First-principles data

* gas-phase dissociation Nb(tBu)F4 → Nb(tBu)F3 + F: B2GP-PLYP-D3(BJ)//ωB97X-D3(BJ) (remark: not checked against measurements) bond dissociation energy at 0 K 5.35 eV
* reaction Sc(CH3NCH2)* → Sc* + CH3NCH2* on Sc/Si-terminated ScSi(010) (axes c < a < b): RPBE//rev-vdW-DF2 transition-state energy relative to the adsorbed reactant 1.75 eV
* reaction HfCp2NCl* → HfCp2N* + Cl* on Hf/N-terminated HfN(100): rev-vdW-DF2 TS Hf···Cl distance (bond cleavage) 3.23 angstrom, magnitude of the imaginary frequency at the transition state in the rigid-slab approximation 102 cm^-1, q_Bader(ads) at the TS -1.44 e, ΔE_ZPE‡ for the forward reaction -0.04 eV
* β-Ga2O3 [#12], Zn-S pair (Zn_Ga–S_O), +3 charge state, on 6-fold gallium and 4-fold oxygen sites, symmetry slightly lowered from Cs to C1: PBEsol at r²SCAN's lattice ⟨d(S–O)⟩ over 2 O neighbors of the defect S 1.586 angstrom
* MoI4(g) + 4 SiH4(g) → MoSi2(s) + 2 SiI2(g) + 8 H2(g): RPBE//rev-vdW-DF2 (remark: this method missed its lab check, putting depositions too far uphill) ZPE-uncorrected reaction energy (electronic energies only) -0.33 eV, reaction free energy at 200 °C with each gas at 1 bar -3.29 eV, reaction free energy at 300 °C with each gas at 1 bar -3.84 eV, reaction free energy at 400 °C with each gas at 1 bar -4.41 eV
* SiC [#216], Ti_Si at the Si core of the 90° Shockley partial dislocation, Burgers vector 1/6⟨112⟩, line along ⟨110⟩, glide plane (111), core structure: glide set, with the double-period reconstruction, one defect per 12.3 Å of line: HSE06 on r²SCAN geometries (remark: the same calculation in r2SCAN missed its lab check in Si) dislocation binding energy for a Fermi level 0.64 eV above the valence band maximum, positive if attractive 1.65 eV, dislocation binding energy for a Fermi level 2.23 eV above the valence band maximum, positive if attractive 0.82 eV
* the reaction Mo(NH3)(PF3)4* → Mo(NH3)(PF3)3* + PF3* on Mo/N-terminated β-Mo2N(001): rev-vdW-DF2 (remark: this method puts whole depositions too far uphill) reaction energy relative to isolated adsorbed species, without coadsorbate interactions -1.23 eV
* monoclinic ZrO2 [#14], H-Sr pair (H_i–Sr_Zr), ground-state configuration in each charge state: HSE (remark: the pair may not be bound; not checked against measurements) ε(1-/3-) − E_v 4.39 eV, d(E_T − E_V)/dp, -1/-3 level -4 meV/GPa, pressure coefficient of E_C − ε(-1/-3) 0 meV/GPa
* bare tetragonal SrTiO3(001), TiO2-ended, ordered monolayer of the sulfonic acid C8H18O3S (R-SO3H → RSO3* + H*, R = octyl, H* on a surface anion), 1-molecule cell, 3.3 molecules/nm²: optB88-vdW on rev-vdW-DF2 geometries (remark: not checked against measurements) energy of reaction per attached molecule starting from the unfunctionalised substrate and the gas (negative if downhill) -3.70 eV
* bare (0001) β-Si3N4, C atom (in C2H8NSi; bonded to 3 H and N; one of 2 alike) of reacted SiH3(NMe2) (split into C2H8NSi (on N and Si) and H (on Si)), adsorbate coverage of 0.67 per nm²: PBEsol ΔSCF on r²SCAN+rVV10 geometries (remark: not checked against measurements; the surface is metastable, as it has a lower form; other products may be lower) core-level C 1s binding-energy shift (relative to C bonded to 3 H and N in gaseous SiH3(NMe2)) 0.22 eV
* one-layer-thick 2D MoS2, recoil ejection of Mo from the surface, primary knock-on atom Mo, 1.56 Å deeper than the outermost atom, 6 Mo–S bonds to the slab, directed along the normal toward vacuum, 1.40 nm² cell, 0 K: HSE06 on r²SCAN geometries (remark: not checked against measurements) unrelaxed binding energy of Mo (cost of removal as a neutral atom, all atoms fixed) 13.87 eV
* decomposition of Al(CH3)2Cl* to Al(CH3)2* + Cl* over Al/Co-terminated CoAl(110) in the presence of coadsorbed CH3 (6.6 nm⁻²), A = 0.91 nm²: harmonic transition-state theory on rev-vdW-DF2 (remark: this method missed its lab check on clean surfaces' barriers; the layer rearranges into a higher form than its reference, and a lower one may exist; an adsorbed state may be short-lived; the barrier may be too high, as the path starts above the reactants' lowest state; the saddle has no imaginary mode on a rigid slab) log10(k_1/s⁻¹), forward step, T = 200 °C 3.9, log10(k_1/s⁻¹), forward step, T = 300 °C 5.4, log10(k_1/s⁻¹), forward step, T = 400 °C 6.5, log10 of the reverse rate coefficient in s⁻¹ per surface site at 300 °C, for unit coverages of the reacting species 5.7
* pseudomorphic Si0.5Ge0.5 on Si(001), Ge atom (bonded to 4 Si at 2.38 to 2.40 Å; 2.6 Å from the defect's centre; 7.7 Å into the Si0.5Ge0.5 from the other interface) at interstitial H (charge -1; 7.5 Å into the Si0.5Ge0.5 from the interface) in a stack: HSE (remark: one small model of the interface) ground-state IAO charge of Ge -0.08 e
* elementary step SiH3SiH2SiH2* + * → SiH3SiH2* + SiH2* on Si-terminated Mo5Si3(110): harmonic transition-state theory on optB88-vdW//rev-vdW-DF2 (remark: the same calculation in rev-vdW-DF2 missed its lab check on barriers) log10 of the reverse rate coefficient in s⁻¹ per surface site at 300 °C, for unit coverages of the reacting species 4.2
* β-ZrF4(-111) slab, reaction ZrH3* + F* + SiH4(g) → ZrH4* + SiH3F(g) at a top Zr atom (originally bonded to 6 F), cell area 1.80 nm²: HSE06-D3(BJ)//r²SCAN+rVV10 (remark: not checked against measurements) reaction energy ΔE for taking up the ligand 0.31 eV
* ZnTe [#216], As-on-Te substitution (As_Te), defect charge -1, concentration 1e20 cm⁻³, carrier-phonon scattering not included: HSE06 (partly with r²SCAN force constants) + T-matrix and Boltzmann transport (remark: the same calculation in r2SCAN missed its lab check on dopants that give free carriers; the defect's scattering is probably a little low) lattice thermal conductivity suppression (1 − κ_L/κ_L,0) at 300 K 10 %, increase in inverse thermal conductivity at 300 K 6.4 m K/kW
* Al(C2H5)2Cl adsorbed on Al/Ni-terminated NiAl(110): rev-vdW-DF2 (remark: this method missed its lab check on binding energies) harmonic ΔG_ads at 200 °C, 10 Pa -0.02 eV, harmonic ΔG_ads at 300 °C, 10 Pa 0.24 eV
* ZnEt2 adsorbed on amorphous Ta2O5 with 4.7 OH per nm², undissociated, 0.79 molecules/nm²: r²SCAN+rVV10 (remark: one small patch, and a learned potential made the glass; the surface is metastable, as it has a lower form) energy cost of deforming the surface to its adsorbed geometry 0.21 eV, distortion energy of the adsorbate, E_dist,ads 0.21 eV, interaction energy between the deformed adsorbate and the deformed surface -1.41 eV, E_ads,nl (nonlocal dispersion part of the adsorption energy) -0.50 eV
* EtSH adsorbed on fluorinated hexagonal La2O3(0001), with 15.0 F per nm², coverage 0.83 per nm², intact: r²SCAN+rVV10 (remark: one of several forms of this termination; the surface is metastable, as it has a lower form) energy cost of deforming the surface to its adsorbed geometry 0.06 eV, distortion energy of the adsorbate, E_dist,ads 0.00 eV, interaction energy between the deformed adsorbate and the deformed surface -0.78 eV, E_ads,nl (nonlocal dispersion part of the adsorption energy) -0.21 eV
* (101) surface of α-cristobalite SiO2 with 4.9 Q³ silanols/nm², loss peak (mostly the O-H stretch of weakly hydrogen-bonded OH bonded to Si; the higher in wavenumber of 2 such) in the infrared difference spectrum (after less before, reacting groups only, field normal to the surface, 20 cm-1 line width) of the step O-H* + Si(nPr)Cl3 → O-SiCl3* + C3H8, simulation cell of 1.6 nm²: r²SCAN+rVV10 (remark: not checked against measurements; the product may have lower forms) per-cell reduction in infrared intensity I_IR, from peak height as a single-line equivalent 6.4 km/mol
* Ru replacing Si at the coincidence heterointerface of the tetragonal polymorph of WSi2, (110) face, and the Ti-terminated (111) face of TiN, substitutional on Si (1.4 Å from the interface plane, one solute per 0.71 nm²), 4:9 commensurate cells, misorientation 0.2°, TiN strains 1.2% and 0.4%: r²SCAN (remark: not checked against measurements; an idealized interface, with no sites tried inside the TiN) segregation energy from substitutional solution in the WSi2 bulk (negative when the solute is bound) -1.42 eV
* a single Mo adatom on Ag(111) under 3% of biaxial tension: GGA-PBEsol (remark: not checked against measurements) adatom migration barrier for hopping in the most favorable direction 0.033 eV
* Al(CH3)2Br* → Al(CH3)2* + Br* on the Al-terminated D0₂₃ ZrAl3(110) surface: r²SCAN+rVV10//rev-vdW-DF2 (remark: the same calculation in rev-vdW-DF2 missed its lab check) transition-state energy relative to the adsorbed reactant 0.05 eV, saddle-point energy with respect to the gaseous reactant -1.62 eV
* InAl3As4 [P-43m], interstitial W, an ordered alloy: r²SCAN with HSE06 band edges (remark: a lower state may be missing; a charge may not be stable) most positive stable charge 3 e
* sphalerite ZnSe, Fe-on-Zn substitution (Fe_Zn), ground-state configuration in each charge state: DD-r²SCAN (remark: not checked against measurements) isotropic elastic dipole in charge state +1 with the Fermi level at the VBM (positive for lattice expansion) 1.7 eV
* amorphous As2Se3, one NH3 molecule, at one cell's bottleneck, centred 2.27 Å from the nearest atom of the undisturbed glass, closest contact H to Se 2.64 Å: r²SCAN+rVV10 (remark: not checked against measurements; a learned potential made the glass; a lower path may be missing) permeation barrier (highest point on the lowest-barrier path through the glass, relative to the free gas) 0.39 eV, percolation barrier for diffusion through the glass, measured from the deepest site 1.19 eV, zero-point contribution to the permeation barrier 0.06 eV
* wurtzite AlN with Mg on 16.7% of the cation sites and Zr on 16.7% of the cation sites, (0001) film at 0% biaxial strain, one quasi-random Al32Mg8Zr8N48 cell, lowest unconstrained path found for polarization reversal in 48 formula units: r²SCAN+rVV10 (remark: not checked against measurements) ferroelectric switching barrier 61.0 meV per formula unit
* zinc-blende ZnS [F-43m], In migration by the vacancy mechanism, path: the lowest for long-range travel, on Zn's site, paired with a vacancy of Zn, charge -1: GGA-PBEsol (remark: a rival form or path lies close; not checked against measurements) migration volume ΔV_m = ∂E_m/∂P 1.6 Å³, dE_m/dε for in-plane biaxial strain, (001) plane (ε > 0 in tension, min. over orientations) -38 meV/%, biaxial strain sensitivity of the activation energy for migration, (001) plane, tension positive, signed maximum over orientations 58 meV/%, (∂E_m/∂ε)_min over orientations, uniaxial stress along [110], tension positive -20 meV/%, highest change in migration barrier per unit tensile strain over all orientations, uniaxial stress along [110] 49 meV/%
* non-crystalline In–Ga–Zn oxide with [In]:[Ga]:[Zn] = 1:3:6, Ga atom (with a share of the trapped electrons; neighbours O at 1.88, 1.88 and 1.93 Å; nearest metal Zn at 2.52 Å; 1.69 Å from the defect) at an O vacancy holding one H (charge -1; as H on metal; the missing O was bonded to 1 Ga and 3 Zn; nearest metals Zn at 1.5 Å, Ga at 1.7 Å, Zn at 2.0 Å, Zn at 2.3 Å and Ga at 3.4 Å): LAK on r²SCAN geometries (remark: such values missed their lab check; a learned potential made the glass; metals trap two of the electrons, and in HSE06 such forms are almost never as stable as charge +1) ⁷¹Ga quadrupole coupling C_Q (eQV_zz/h) 15.6 MHz, η (EFG) 0.53
* bare α-Al2O3(1-102), Cl atom (bonded to Al of the surface) of reacted SiMe3Cl (split into C3H9Si (on O) and Cl (on Al)), coverage 0.82 per nm²: r²SCAN ΔSCF on r²SCAN+rVV10 geometries (remark: not checked against measurements; other products may be lower) ΔBE(Cl 2p3/2) relative to gas-phase (CH3)3SiCl (Cl bonded to Si) -2.30 eV, initial-state part of the Cl 2p3/2 shift (relative to Cl bonded to Si in gaseous SiMe3Cl) -1.31 eV, final-state (screening) part of the Cl 2p3/2 shift (relative to Cl bonded to Si in gaseous SiMe3Cl) -0.99 eV
* •As≡Ga3 dangling bond with an added Cl, near the interface of HfO2 on GaAs(110), interface 2: lower (110) face of GaAs abutting HfO2, 1.1 Å into GaAs: HSE (remark: one site in one model; the passivant also bonds to other atoms) net spin moment, q = 0 0.00 μ_B, d(Cl–As), shortest bond of the Cl atom, q = 0 2.351 angstrom, atomic charge of Cl in the intrinsic atomic orbital basis, charge state 0 -0.20 e
* WC [#187], structure type WC, uniaxial strain ⊥ (11-20), laterally clamped: GGA-PBEsol (remark: not checked against measurements) theoretical strength σ_th without Poisson contraction (uniaxial strain, first Cauchy stress peak) 78.9 GPa, engineering tensile strain at peak stress 27 %